First-principles data

## SrMn2Sb2 (P-3m1, #164)
PBEsol+SOC results
remark: not the ground state
N(E) within ~0.2 eV of EF: 1.187 states/eV per atom
largest on-site spin moment: 3.182 Bohr magnetons
largest orbital moment magnitude on any atom: 0.041 Bohr magnetons

## Pb3CdTe3S (Pmmm, #47)
DFT-HSE06 results
remark: doubtful: so small a gap may close between the k-points
theoretical bandgap energy: 0.1 eV

## Ba2SnPbO6 (C2/m, #12)
DFT-r2SCAN results
lowest Γ-point phonon frequency excluding acoustic modes (imaginary reported as negative): 40.42 cm^-1

## MgZr3Pt2AgAl2 (Amm2, #38)
DFT-r2SCAN results
density ρ: 8.504 g/cc
average nearest-neighbor distance: 2.713 Å
a-axis length: 3.601 Å
unit-cell parameter b: 12.65 Å
lattice constant c: 7.288 Å
⟨dNN⟩ (Ag site, 9-fold coordination): 2.749 Å

## RuAlCl6 (R-3m, #166), uniaxial [0001] strain of -1%
DFT-HSE06 results
remark: not the ground state
net spin moment: 0.0 μ_B/atom

## ordered Mg0.25Cd0.75Se (R3m, #160)
DFT-HSE06 results
theoretical bandgap energy: 1.8 eV

## La2AgSn (Fm-3m, #225)
r2SCAN-L results
cell volume per atom: 30 Å3/atom

## full-Heusler Co2FeAl, uniaxial [001] strain of -1.2%
DFT (LDA) results
cell volume per atom: 11 Å3/atom

## AuNi3 (Pm-3m)
HISS results
lowest Γ-point phonon frequency excluding acoustic modes (imaginary reported as negative): 149.1 cm^-1

## Y6Zn3AlGa2 (Immm, #71), uniaxial [001] strain of +3.6%
DFT-r2SCAN results
maximum first-shell bond length around zinc: 3.703 Å
average strain perpendicular to the loading direction: -0.707 %

## TaWRu3 (Cmcm, #63)
rev-vdW-DF2 results
remark: doubtful: it includes the strain energy of another functional's geometry
E_f: 0.0 eV/atom

## Cd7HgTe8 (P3m1)
DFT-PBEsol results
electron effective mass m*: 0.04 m₀

## KGaH2 (Cmcm, #63)
SG4 results
remark: doubtful
total (electronic + ionic) dielectric constant: 10

## Cu3Ni3Sn2 (Fmmm, #69)
PET-OMat-S (machine-learned potential) results
lowest Γ-point phonon frequency excluding acoustic modes (imaginary reported as negative): 59.10 cm^-1

## Ti2PtRuSi2 (Pmn21, #31)
DFT-PBEsol results
lowest Γ-point phonon frequency excluding acoustic modes (imaginary reported as negative): 94.68 cm^-1

## Al3N2As (P3m1)
PET-OMAD-S (machine-learned potential) results
E_f: -0.8 eV/atom

## W2CrFe (Fm-3m, #225)
DFT-HSE06 results
compression modulus: 232 GPa

## ordered HfS1.5Se0.5 (C2/m, #12)
r2SCAN+D3(BJ) results
density ρ: 6.215 g/cc
average nearest-neighbor distance: 2.550 Å
a-axis length: 16.00 Å
unit-cell parameter b: 3.664 Å
lattice constant c: 12.47 Å
conventional unit-cell parameter β: 129.0 °

## PbSi7C2Ge6 (Imm2, #44), uniaxial [001] strain of +1.6%
DFT-PBEsol results
N(E) within ~0.4 eV of EF: 0.244 states/eV per atom
strain-induced change in total energy: 1.228 meV/atom
uniaxial normal stress (compression negative): 1.342 GPa

## ZrCrAu8 (P4/m, #83), fixed ZrTiAu8 cell
PBEsol+SOC results
N(E) within ~0.2 eV of EF: 0.412 states/eV per atom
largest on-site spin moment: 3.501 Bohr magnetons
largest orbital moment magnitude on any atom: 0.039 Bohr magnetons

## ordered ScTe0.5S0.5 (R3m, #160), under biaxial strain of +2% in the (11-20) plane, other dimensions fixed
vdW-DF results
mean carrier speed at the Fermi energy: 2.337 10⁵ m/s
strain-induced change in total energy: 9.548 meV/atom
average in-plane stress (tensile positive): 3.270 GPa

## WPd2Ag (P4/mmm)
DFT-PBEsol results
cell volume per atom: 15 Å3/atom

## Mg2CdZnS4 (Cm, #8)
SevenNet-0 (machine-learned potential) results
arithmetic mean of the Voigt and Reuss shear moduli: 21.25 GPa
aggregate Young's modulus Y (VRH): 56.62 GPa
Γ-point frequency of the computational cell's topmost phonon branch: 313.2 cm^-1
VRH Poisson's ratio: 0.332
longitudinal wave velocity of the polycrystalline aggregate: 5.157 km/s
transverse elastic wave velocity in the polycrystal: 2.584 km/s

## Ba3Br5Cl (Amm2, #38)
optB88-vdW results
cell volume per atom: 34 Å3/atom

## SiC2N4 (Pn-3m, #224), at a pressure of 4 GPa
TPSSh results
cell volume per atom: 20 Å3/atom

## Sc2Cu2S2TeSe (Cm)
r2SCAN+SOC results
E_f: -1.3 eV/atom

## La2Ga2O2Se3S (Pmc21, #26)
DFT-HSE06 results
compression modulus: 74 GPa

## Ni2CuAl3 (Cmmm, #65), at a pressure of 10 GPa
DFT-HSE06 results
N(E) within ~0.2 eV of EF: 0.201 states/eV per atom

## MoGeSi (Imm2, #44), fixed TiGeSi cell
HISS results
N(E) within ~0.2 eV of EF: 0.232 states/eV per atom
mean carrier speed at the Fermi energy: 4.352 10⁵ m/s

## Ba2ZnIn (Fm-3m, #225)
DFT-HSE06 results
N(E) within ~0.2 eV of EF: 0.744 states/eV per atom
mean carrier speed at the Fermi energy: 4.927 10⁵ m/s

## LiYRhSb (F-43m)
SCAN results
theoretical bandgap energy: 0.8 eV

## Ca2FeCo3Si2P2 (C2, #5)
optB88-vdW results
N(E) within ~0.2 eV of EF: 0.496 states/eV per atom